First-principles data

| Formula | Symmetry | Method | Result |
|---|---|---|---|
| Ta5Ru6Zn | Cmmm | DFT-r2SCAN | wavelength of the dip in R(λ) 620 nm; reflectivity at the bottom of the spectral dip 51 % |
| monoclinic FeSiTa | P2$_1$/m, no. 11 | DFT-r2SCAN | formation energy per atom -0.51 eV per atom |